First-principles data

Formula	Theory	Remark	Log10 of the backward rate constant in s⁻¹ (300 °C, per site at unit coverages)
surface reaction Al(CH3)3Cl_ads → Al(CH3)2Cl_ads + CH3_ads on RuAl(100), Al termination	harmonic transition-state theory on RPBE//rev-vdW-DF2	only an estimate, as no saddle converged	5.7
loss of one O atom from adsorbed WOCl to the surface, forming WCl* and O*, on Si-terminated WSi2(112) in the tetragonal phase	harmonic transition-state theory on RPBE//rev-vdW-DF2	the surface itself rearranges; a much lower path may exist	1.2
the reaction MoCl4* + SiI3* → MoCl3* + SiClI3* on Si-terminated tetragonal MoSi2(112)	harmonic transition-state theory on optB88-vdW//rev-vdW-DF2	the same calculation in rev-vdW-DF2 missed its lab check on barriers; an adsorbate has partly split; the surface itself rearranges; further bonds break past the saddle	-5.5
MoOCl3* + AlH3* → AlH3Cl* + MoOCl2* on Mo(110)	harmonic transition-state theory on RPBE//rev-vdW-DF2	a bond is so stretched that an adsorbate may be little more than its pieces; only an estimate, as no saddle converged; further bonds break past the saddle	-0.1
CH3C(CH2)CH3 ligand transfer from adsorbed Ti(CH3C(CH2)CH3)(CH3)Cl2 to the Al-terminated γ-TiAl(110) surface to leave adsorbed Ti(CH3)Cl2	harmonic transition-state theory on r²SCAN+rVV10//rev-vdW-DF2	the same calculation in rev-vdW-DF2 missed its lab check on barriers; the energy of spin polarization is rev-vdW-DF2's; no saddle, as the path falls straight to the products; the slab's lower magnetic state isn't used	10.6
decomposition of surface-bound AlH3I to surface-bound AlH3 and iodine adatom on Cu(111)	harmonic transition-state theory on RPBE//rev-vdW-DF2	-	10.6
reaction Ti(C2H5)CpCl2* → Ti(C2H4)CpCl2* + H* on Al-terminated Al3Ti(110)	harmonic transition-state theory on r²SCAN+rVV10//rev-vdW-DF2	the same calculation in rev-vdW-DF2 missed its lab check on barriers; may include the slab's own magnetism; the barrier may be too low, as DFT didn't follow the whole path; the barrier may be far too high, as the path may not begin at the reactant's lowest pose	8.8
reaction Ir(cyclo[CH2CHCHCHCHCH])(MeCp)* → Ir(MeCp)* + cyclo[CH2CHCHCHCHCH]* on Ir(211)	harmonic transition-state theory on optB88-vdW//rev-vdW-DF2	the same calculation in rev-vdW-DF2 missed its lab check on barriers; an earlier saddle may be higher	6.0
the reaction W(C2H4)F5* → WF5* + C2H4* on W(110)	harmonic transition-state theory on optB88-vdW//rev-vdW-DF2	the same calculation in rev-vdW-DF2 missed its lab check on barriers; the saddle is mainly another motion than the bond's breaking	0.5
the reaction SiHOH* → SiOH* + H* on Ru(10-11)	harmonic transition-state theory on RPBE//rev-vdW-DF2	-	5.5
reaction TiI4* + SiCl3* → TiI3* + SiCl3I* on Si-terminated C49-TiSi2(021) (axes a < c < b)	harmonic transition-state theory on r²SCAN+rVV10//rev-vdW-DF2	the same calculation in rev-vdW-DF2 missed its lab check on barriers; close to its periodic image, so may depend on the cell's size; further bonds break past the saddle	11.2
CHC* → CH* + C* on Al/Sc-terminated Al3Sc(111)	harmonic transition-state theory on r²SCAN+rVV10//rev-vdW-DF2	the same calculation in rev-vdW-DF2 missed its lab check on barriers; an adsorbed atom has sunk below the surface	-1.0